According to HSE06 on r2SCAN geometries, an In atom (bonded to 5 O; 3.39 Å from the defect) at an O vacancy holding one H (charge +1; as H on metal; the missing O was bonded to 2 In and 2 Ga; nearest metals Ga at 2.1 Å, In at 2.2 Å, Ga at 2.4 Å, In at 2.9 Å and In at 3.4 Å) in In-Ga-O in the amorphous phase (In:Ga at. ratio 1:1) (remark: such values missed their lab check, which had only other elements; a learned potential made the glass; the structure isn't a minimum in HSE06) has a ¹¹⁵In quadrupole coupling C_Q (eQV_zz/h) of -129 MHz.